Compound & Symmetry & Theory & Remark & Formation energy from the elements [eV/atom] \\
\hline
Cd6S5Se & C222 & r2SCAN & - & -0.81 \\
Mo2OsTe4 & P-1 & r2SCAN+rVV10 & doubtful: it includes the strain energy of another functional's geometry & -0.28 \\
Fe4Co & P-3m1 & r2SCAN & - & 0.62 \\
YSc2Al2N5 & C2/m & LDA & doubtful: it includes the strain energy of another functional's geometry & -2.06 \\
Ag4Au4Al & Cm & AM05 & doubtful: it includes the strain energy of another functional's geometry & -0.12 \\
Ca4CuSe5 & Immm & PBEsol & - & -1.53 \\
FePt2 & P63/mmc & PBEsol & - & -0.10 \\
VRu3 & P63/mmc & r2SCAN & - & -0.12 \\
HfAuN & Pmmn & r2SCAN & - & -1.24 \\
Cd5Hg3Te8 & P-4 & LDA & doubtful: it includes the strain energy of another functional's geometry & -0.27 \\
Ti2PdSiGe & Pmc21 & r2SCAN & - & -0.72 \\
Ta4TiPt3 & Cmmm & LAK & doubtful: it includes the strain energy of another functional's geometry & -0.53 \\